First-principles data

InAl2BP4(11-20) in P3m1, 9.4 Å thin film by DFT-LDA -> ionization potential 5.15 eV
AgCuS in Cmcm, (010) surface, 13.7 Å film by LAK -> ionization potential 4.89 eV
Ge2TeSe in Pmc21, sheet, 2 layers by DFT-LDA (remark: doubtful: the cells may differ in a second way, such as a distortion that only some of them made, so their differences needn't come from the stated change) -> ionization potential 4.49 eV
beta-Ge3N4 in P63/m, (0001) surface, 7.7 Å film by HSE06@PBE -> ionization potential 6.82 eV
HfSSe in C2/m, 2D form, 5L by DFT-LDA -> ionization potential 5.92 eV
rutile SnO2(100) in P4_2/mnm, 12.1 Å thin film by DFT (PBEsol) -> ionization potential 7.99 eV [experiment: SnO2 (P42/mnm): ionisation energy = 8.6 eV]
AlTaO4(110) in C2/m, 3.6 Å thin film by LAK -> ionization potential 7.68 eV
alpha-Al2O3(0001) in R-3c, 10.8 Å thin film by DFT (PBE) -> ionization potential 6.57 eV